| compound | space group | case | theory | remark | result |
|---|---|---|---|---|---|
| IrPt2 | P-3m1 | - | GGA-PBEsol | - | mean atomic volume 14.7 Å3/atom |
| 1T-TaS2 | - | +3.6% [11-20] uniaxial strain | optB88-vdW | - | lowest zone-center optical phonon frequency (negative if imaginary) 194.2 cm^-1 |
| NbVW | P-3m1 | - | SevenNet-0 (machine-learned potential) | without LO-TO splitting | highest-frequency Γ mode without LO–TO splitting 217 cm^-1 |
| Sc3Pd2Mg | P4/mmm | - | PET-OMat-S (machine-learned potential) | - | enthalpy of formation -0.61 eV atom⁻¹ |
| Sc2PbSb | R-3m | - | r²SCAN | - | near-Fermi-level density of states (DOS, window half-width ≈ 0.2 eV) 0.438 states/eV per atom; average electron speed at the Fermi level 5.319 10⁵ m/s |
| RbLiO | F-43m | - | HSE | - | mass density 3.191 g/cc; mean distance to the closest neighbouring atom 2.636 Å; a 6.088 Å; mean bond length between the Li site and its 4 nearest neighbours 2.636 Å |
| KBC | P-6m2 | - | PET-OMat-S (machine-learned potential) | - | bulk modulus 115 GPa |
| CsRbAuCl | R3m | - | r²SCAN+D4 | - | mean high-frequency relative permittivity 2.972; direction-averaged n(0) 1.724; optical birefringence (extraordinary minus ordinary) -0.047 |